Computed values

* SnSi₄C₅ [P3m1], neutral Li in an interstitial position (Liᵢ), 30-atom cell, from the pure elements: PBE (remark: doubtful) formation enthalpy 1.86 eV
* Mg₂InGa₃O₈ [R3̄m], neutral Mg vacancy (V_Mg), 28-atom cell, from the pure elements: PBEsol formation enthalpy 8.87 eV
* HfTaNbC₃ [P3m1], neutral C vacancy (V_C) (next to 3 Hf and 3 Ta), 24-atom cell, from the pure elements: WC (remark: doubtful: it includes the strain energy of another functional's geometry) formation enthalpy 1.20 eV
* L10 PtPd [P4/mmm], neutral Pd vacancy, under -0.5% of biaxial strain in the (001) plane, 32-atom cell, Pd-rich: PBEsol formation enthalpy 1.23 eV
* tetragonal SrTiO₃ [I4/mcm], neutral Li in an interstitial position (Liᵢ), 40-atom cell, from the pure elements: AM05 (remark: doubtful: it includes the strain energy of another functional's geometry) formation enthalpy 1.11 eV
* ScGe₂SbTe₅ [P3m1], neutral Ge vacancy (V_Ge) (site 2 of 2), 36-atom cell, from the pure elements: rVV10 (remark: doubtful: it includes the strain energy of another functional's geometry) formation enthalpy 0.40 eV
* Ga₅Al₂Sb₇ [Imm2], neutral Sb vacancy (V_Sb) (site 4 of 4), 28-atom cell, from the pure elements: r²SCAN (remark: doubtful: it includes the strain energy of another functional's geometry) formation enthalpy 3.10 eV
* BiSb₃S₃Te₃, neutral Bi antisite on the Te site (Bi_Te) (site 2 of 3) in a sheet, 20-atom cell, from the pure elements: PET-OMat-S+D3(BJ) (machine-learned potential) formation enthalpy 0.72 eV
* Ge₂Si₃ [C2/m], neutral Ge vacancy (V_Ge) (next to 4 Ge), 30-atom cell, Si-rich: MACE-MPA-0 (machine-learned potential) formation enthalpy 1.72 eV
* InGa₂N₂Sb [Cm], neutral Sb antisite on the In site (Sb_In), 30-atom cell, from the pure elements: r²SCAN (remark: doubtful: it includes the strain energy of another functional's geometry) formation enthalpy 0.68 eV
* Cs₂GeCl₆ [Fm3̄m], neutral Ge vacancy (V_Ge), 36-atom cell, from the pure elements: LDA formation enthalpy 7.30 eV
* MgHgS₂ [R3m], neutral Mg vacancy (V_Mg), 28-atom cell, from the pure elements: MACE-MPA-0 (machine-learned potential) formation enthalpy 4.64 eV
* ZrTiSi₄ [Amm2], neutral Ti vacancy (V_Ti), 30-atom cell, from the pure elements: PBEsol (remark: doubtful: it includes the strain energy of another functional's geometry) formation enthalpy 3.12 eV
* Al₂AsSb [R3m], neutral As vacancy (V_As), 28-atom cell, from the pure elements: LDA (remark: doubtful: it includes the strain energy of another functional's geometry) formation enthalpy 4.04 eV
* Ge₃Si₅ [P3m1], neutral Si vacancy (V_Si) (site 4 of 5), 32-atom cell, Si-rich: PBEsol (remark: doubtful: it includes the strain energy of another functional's geometry) formation enthalpy 2.47 eV
* Ba2FeNbO6 [P4/mmm], neutral O vacancy (next to 1 Fe and 1 Nb), 30-atom cell, from the pure elements: r²SCAN (remark: not the ground state) formation enthalpy 4.55 eV
* beta-Y₂Si₂O₇, neutral Si vacancy (V_Si), 33-atom cell, from the pure elements: PBE formation enthalpy 15.42 eV
* WNbSe₂Te₂ [P3m1], neutral Nb vacancy (V_Nb), 24-atom cell, from the pure elements: PBE+D3(BJ) formation enthalpy 2.99 eV
* TiNbCo₄ [F4̄3m], neutral Ti vacancy (V_Ti), 24-atom cell, from the pure elements: PBEsol formation enthalpy 2.93 eV
* WSeTe [P6̄m2], neutral native W interstitial (Wᵢ), 24-atom cell, from the pure elements: rev-vdW-DF2 formation enthalpy 4.35 eV
* InGa₃Se₄ [P3m1], neutral Ga vacancy (V_Ga) (site 1 of 3), 32-atom cell, from the pure elements: MACE-MPA-0+D3(BJ) (machine-learned potential) formation enthalpy 2.43 eV
* HfZr₃N₄ [I4/mmm], neutral C in an interstitial position (Cᵢ), 32-atom cell, from the pure elements: PBE formation enthalpy 4.17 eV
* Mo₄S₇Se [P3m1], neutral H in an interstitial position (Hᵢ), 48-atom cell, from the pure elements: LDA (remark: doubtful: it includes the strain energy of another functional's geometry) formation enthalpy 1.31 eV
* Co₂ZrSi₂ [I4/mmm], neutral Si vacancy (V_Si), 25-atom cell, from the pure elements: PBEsol formation enthalpy 3.85 eV